First-principles data

Within r2SCAN+rVV10, a dangling bond of Si3≡Si• type near the Si(001)/SiO₂ interface (model 3) (0.8 Å into the Si from interface 2, total charge 0, reaction: Si• + HCl → Si-Cl + H) (remark: one path at one site in one model; the start was held apart, and is no minimum; the released atom ends up bonded, not free; may include a change elsewhere in the stack; not checked against measurements) is found to have an initial-state energy, E_IS, with the lone neutral dangling bond and HCl in the gas phase as the energy zero of 0.53 eV.

Within HISS, a Si3≡Si• dangling bond near the HfSiO₄/Si(001) interface (0.5 Å into the Si from interface 2, the lower (001) face of Si against HfSiO4, total charge 0, reaction: Si• + HCl → Si-Cl + H) (remark: one path at one site in one model; the released atom ends up bonded, not free; not checked against measurements) is found to have an initial-state energy, E_IS, with the lone neutral dangling bond and HCl in the gas phase as the energy zero of 0.38 eV and a formation energy of the final state from the neutral dangling bond and gas-phase HCl of -1.11 eV.